DFT results

Q: What does r2SCAN+DMFT at 600 K with a fixed double counting give for LaFe2Si2 (space group I4/mmm, #139) (double counting: fixed, bands: r2scan, kelvin: 600)?
A: The magnetic-ion contribution to the states at the poorer edge of the DMFT gap (0 if there is no gap or a wide band sets it) is 0.00 %.

Task: estimate the PBEsol+DMFT at 600 K with a fixed double counting result for ScFeC2 (space group P63/mmc, #194) (double counting: fixed, bands: pbesol, kelvin: 600).
Answer: magnetic-ion contribution to the states at the poorer edge of the DMFT gap (0 if there is no gap or a wide band sets it) 0.00 %

Task: estimate the PBEsol+DMFT at 600 K with J = 0.41 eV and a fixed double counting result for FeGe2 (space group I4/mcm) (j: 0.41, double counting: fixed, bands: pbesol, kelvin: 600).
Answer: magnetic-ion contribution to the states at the poorer edge of the DMFT gap (0 if there is no gap or a wide band sets it) 0.00 %

Q: What does PBEsol+DMFT at 600 K with a fixed double counting give for Co4NiIr5 (space group P2/c, #13) (double counting: fixed, bands: pbesol, kelvin: 600)?
A: The magnetic-ion contribution to the states at the poorer edge of the DMFT gap (0 if there is no gap or a wide band sets it) is 0.00 %.

Task: estimate the r2SCAN+DMFT at 600 K with U = 4.2 eV and a fixed double counting result for NbV2Pd9 (space group I4/mmm) (u: 4.2, double counting: fixed, bands: r2scan, kelvin: 600).
Answer: magnetic-ion contribution to the states at the poorer edge of the DMFT gap (0 if there is no gap or a wide band sets it) 0.00 %

Task: estimate the r2SCAN+DMFT at 600 K with U = 5.3 eV and a fixed double counting result for Nb7Mn4Pd2 (space group C2/m, #12) (u: 5.3, double counting: fixed, bands: r2scan, kelvin: 600).
Answer: magnetic-ion contribution to the states at the poorer edge of the DMFT gap (0 if there is no gap or a wide band sets it) 0.00 %

Task: estimate the r2SCAN+DMFT at 600 K with a fixed double counting result for Co3Mo8N12 (space group P-31m) (double counting: fixed, bands: r2scan, kelvin: 600).
Answer: magnetic-ion contribution to the states at the poorer edge of the DMFT gap (0 if there is no gap or a wide band sets it) 0.00 %

Q: What does r2SCAN+DMFT at 600 K with a fixed double counting give for Mo3Mn (space group P4/mmm, #123) (double counting: fixed, bands: r2scan, kelvin: 600)?
A: The magnetic-ion contribution to the states at the poorer edge of the DMFT gap (0 if there is no gap or a wide band sets it) is 0.00 %.

Task: estimate the PBEsol+DMFT at 600 K with a fixed double counting result for 1T-FeTe2 (space group P-3m1) (double counting: fixed, kelvin: 600).
Answer: magnetic-ion contribution to the states at the poorer edge of the DMFT gap (0 if there is no gap or a wide band sets it) 0.00 %

Q: What does PBEsol+DMFT at 600 K with a fixed double counting give for CrPdAl3 (space group P3m1) (double counting: fixed, kelvin: 600)?
A: The magnetic-ion contribution to the states at the poorer edge of the DMFT gap (0 if there is no gap or a wide band sets it) is 0.00 %.

Task: estimate the PBEsol+DMFT at 600 K with a fixed double counting result for Sr4Ti3VN8 (space group P4mm, #99) (double counting: fixed, bands: pbesol, kelvin: 600).
Answer: magnetic-ion contribution to the states at the poorer edge of the DMFT gap (0 if there is no gap or a wide band sets it) 0.00 %

Task: estimate the PBEsol+DMFT at 600 K result for Li2CuO2 (space group C2/m) (double counting: following, bands: pbesol, kelvin: 600).
Answer: magnetic-ion contribution to the states at the poorer edge of the DMFT gap (0 if there is no gap or a wide band sets it) 39 %